Crystal  Space group  Case  Theory  Result
RbYTe2  #164  -  MACE-MPA-0 (machine-learned potential)  atomic volume 38.5 Å³ per atom
TiV2Si2C5  #156  -  r2SCAN-L  near-Fermi-level density of states (DOS, window half-width ≈ 0.2 eV) 0.482 states/eV per atom
Au3Ga3S3Te2Se  #157  -  r²SCAN  near-Fermi-level density of states (DOS, window half-width ≈ 0.4 eV) 0.346 states/eV per atom
Ag2B2S3Se  #5  -  GGA-PBEsol  calculated band gap 1.66 eV
PbBi2HfO6  #146  -  r²SCAN  mh* (harmonic average over directions) 0.947 m0
Li2CdZnSb2  #160  -  PET-MAD-S 1.6 (machine-learned potential)  formation energy -0.45 eV atom⁻¹
BaIn2AgZn  I4mm  -  r²SCAN  formation energy -0.38 eV atom⁻¹
TiNbSnC  #164  cell parameters taken from TiNbGaC  r²SCAN  phonon-limited basal-plane resistivity at room temperature 11.37 μΩ-cm; ρc (phonon-limited, 300 K) 54.04 μΩ-cm; electron-phonon coupling strength λ 0.363; mean free path of electrons at room temperature 8.980 nm